DFT results

Li₂TeO₃ (Cc) by WC → electron effective mass 0.93 m_e
ordered Ge₁.₅Si₁.₅N₄ (Pm), uniaxial strain ∥ [001]: +1% by PBE → electron effective mass 0.36 m_e
CsRb3I2Br2 (I4/mmm) by LDA → electron effective mass 0.33 m_e
LaLuAl₂O₆ (I4̄2m) by PBE → electron effective mass 0.77 m_e
Ta3NbO10 (Cm), +1.5% biaxial strain in the (100) plane, other dimensions held by PBEsol (remark: doubtful) → electron effective mass 0.44 m_e
Sn₂WSiO₈ (R3m), at 0.5 gigapascals by r²SCAN → electron effective mass 0.71 m_e
cubic KBH₄ (F4̄3m), uniaxially strained by +2% along [110], zero transverse strain by WC (remark: doubtful) → electron effective mass 0.66 m_e
YSc₃O₆ (R3), uniaxially strained by +2.4% along [0001], zero transverse strain by PBE → electron effective mass 1.58 m_e
spinel MnGa₂O₄, uniaxial strain ∥ [110]: +1.5% by PBEsol → electron effective mass 0.26 m_e
ordered In₀.₅AlGa₀.₅S₃ (R3), +2.4% biaxial strain parallel to (112̄0) by revPBE → electron effective mass 0.16 m_e
ordered SrHf₀.₅Ti₀.₅O₃ (Pmm2) by PBE → electron effective mass 1.51 m_e
ordered Sn₀.₁Si₀.₄Ge₀.₅ (I4̄), uniaxial strain ∥ [100]: -1% by GLLB-SC → electron effective mass 0.27 m_e
CaPbSn₂O₆ (P4/mmm) by MS2 → electron effective mass 0.27 m_e
PbGa₂O₄ (Ama2) by PBEsol (remark: doubtful) → electron effective mass 0.92 m_e
ordered In₀.₄Al₀.₆As₀.₈Sb₀.₂ (R3m) by PBEsol → electron effective mass 0.05 m_e
TiSiC₂ (P3m1) by r²SCAN → electron effective mass 0.90 m_e
ordered AlAs₀.₅Sb₀.₅ (P4̄m2) by LDA → electron effective mass 0.12 m_e
BaSrHf2O6 (P4/mmm) by revPBE → electron effective mass 0.48 m_e
Tl2TeCl6 (Fm-3m), +1% uniaxial strain along [001] by PBEsol → electron effective mass 0.43 m_e
ordered GaTe₀.₂₅Se₀.₇₅ (P3m1), +1% biaxial strain parallel to (0001), zero out-of-plane strain by PBE+D3(BJ) → electron effective mass 0.07 m_e
Sb2SeTe2, sheet, +0.75% uniaxial strain along a shortest lattice vector by r²SCAN → electron effective mass 0.12 m_e
ScGaO3 (R32) by r²SCAN → electron effective mass 0.50 m_e
Pb₂SnTiO₆ (P4/mmm) by PBE (remark: doubtful) → electron effective mass 0.42 m_e
ordered Hf₀.₇₅Zr₀.₂₅O₂ (Amm2), uniaxial strain ∥ [010]: -2.4% by PBE → electron effective mass 0.93 m_e